DFT results

Crystal & Space group & Case & Method & Remark & Result \\
\hline
non-crystalline InGaZnO$_4$ formed by cooling at 270 kelvin per picosecond & - & Ga atom (bonded to 4 O; 2.34 Å from the defect) at interstitial H (charge +1; as a hydroxyl; nearest metals Ga at 2.3 Å, In at 2.5 Å, Ga at 2.5 Å, Zn at 2.6 Å and Ga at 2.7 Å) & LAK on r2SCAN geometries & such values missed their lab check; a learned potential made the glass & ⁷¹Ga QCC (C_Q) 15.9 MHz \\
reaction O2* → 2 O* on Ru/Si-terminated CsCl-type RuSi(110) precovered with 13.4 O per nm² & - & 0.97 nm² of surface per periodic cell & optB88-vdW//rev-vdW-DF2 & not checked against measurements; the surface itself rearranges; the layer rearranges into a higher form than its reference, and a lower one may exist; an adsorbed state may be short-lived; it may split as it lands; the layer rearranges into a lower form than its reference; the layer has a lower arrangement that the search missed; may include a further rebuilding of the surface & energy change of the surface reaction, each species adsorbed on its own -3.21 eV \\
surface of dried amorphous SiO$_2$, with exposed Si atoms under strain and 1.4 free OH per square nanometre & - & O atom (bonded to O and Si of the surface) of adsorbed atomic O, areal coverage of 0.69 per square nanometer & PBEsol ΔSCF on r2SCAN+rVV10 geometries & its lab check passed, but had no case like this; one small patch, and a learned potential made the glass; the surface is metastable, as it has a lower form; a bond of the surface opens; less sure, as electrons probably drifted into a level that the hole pulls down & O 1s binding energy (referenced to the vacuum level of the adsorbate-free surface, calibrated to one measured line) 539.44 eV; E$_B$(O 1s) − E$_B$(substrate O 1s) 1.26 eV \\
Ru(0001) with a quarter monolayer of atomic oxygen adsorbed at hcp hollows in a (2×2) arrangement & - & C atom (bonded to 3 H and Si; C-Si 1.86 Å; one of 4 alike) of intact adsorbed SiMe3(NHSiMe3), areal coverage of 0.99 per square nanometer & r2SCAN ΔSCF on r2SCAN+rVV10 geometries & not checked against measurements & initial-state part of the C 1s shift (relative to C bonded to 3 H and Si in gaseous SiMe3(NHSiMe3), after adding the adsorbate-free surface's work function) 1.06 eV \\
monoclinic hafnium oxide & - & hydrogen interstitial defect, ground-state configuration in each charge state & DFT-HSE06 & not checked against measurements & algebraically smallest eigenvalue of P$_{ij}$, the elastic dipole tensor, in the +1 charge state with E$_F$ at the valence-band edge (positive if the crystal expands) -1.6 eV; intermediate principal value of the elastic dipole tensor (positive = expansive) for charge state +1, Fermi level at the VBM 1.4 eV; largest principal elastic dipole component, q = +1, Fermi level referenced to and set at the VBM (positive sign for lattice dilation) 5.5 eV \\
(0001)-oriented β-Si$_3$N$_4$ with surface concentrations of 6.0 × 10¹⁴ NH$_2$/cm² and 6.0 × 10¹⁴ NH/cm² & - & C atom (in C8H24N4Ta; bonded to 3 H and N; one of 8 alike) of the adsorbed product of the step N-H* + Ta(NMe2)5 → N-Ta(NMe2)4* + HNMe2, areal coverage of 0.67 per square nanometer & r2SCAN+rVV10 & the product may have lower forms & shortest C–H bond length 1.09 Å; length of the longest carbon–hydrogen bond 1.10 Å; C–N bond length 1.45 Å; height relative to the topmost heavy atom of the surface before adsorption 3.1 Å \\
gas-phase EI fragmentation MoF$_5$(SH) + e⁻ → [MoF$_4$(SH)]⁺ + F + 2e⁻ & - & - & ωB97M-V//ωB97X-D3(BJ) & not checked against measurements & thermodynamic energy threshold E$_{thr}$ at 0 K 12.64 eV \\
the reaction Si2H6* → 2 SiH3* on Si-terminated C54-TiSi2(111) precovered with 8.8 Si per nm² & - & 1.36 nm² cell & RPBE//rev-vdW-DF2 & not checked against measurements & energy change of the surface reaction, each species adsorbed on its own -0.84 eV \\
sapphire (alumina) & - & native oxygen interstitial, charge +1, spin 1/2, about C1 symmetry, nucleus: O with 4 Al at 1.87 to 1.99 Å, 2.34 Å from the atom with the most spin & DD-PBE0 on HSE06 geometries & - & isotropic part of the ¹⁷O hyperfine tensor -7.56 MHz; electron–nuclear dipolar coupling constant T for ¹⁷O (A∥ = A$_{iso}$ + 2T) -6.46 MHz; eQV_zz/h at the ¹⁷O nucleus 2.06 MHz; integrated spin magnetization in the atom's Voronoi volume 0.033 electrons \\
SiH2SiH2 adsorbed on Mo(111) & - & - & r2SCAN+rVV10//rev-vdW-DF2 & the same calculation in rev-vdW-DF2 missed its lab check & formation energy ΔE$_f$ with respect to gaseous SiH$_4$ and H$_2$ -3.49 eV \\
gaseous VI2 & - & name: vanadium diiodide & ωB97M-V//ωB97X-D3(BJ) & not checked against measurements; probably a little low, as the bonds to iodine come out too short & VEA 1.93 eV; vertical detachment energy of the anion 2.18 eV \\
diamond cubic Si & Fd-3m & interstitial Hf, charge +2, spin 1, about C3v symmetry, nucleus: Si with 4 Si at 2.33 to 2.52 Å and 1 Hf at 2.52 Å, 2.52 Å from the atom with the most spin, mean of 3 alike & PBEsol on HSE06 geometries & the ground state is unsure; the isotropic part lacks core polarization & ²⁹Si isotropic hf coupling (A$_{xx}$ + A$_{yy}$ + A$_{zz}$)/3 -20.7 MHz; silicon-29 dipolar hyperfine coupling constant (A∥ − A$_{iso}$)/2 -0.41 MHz \\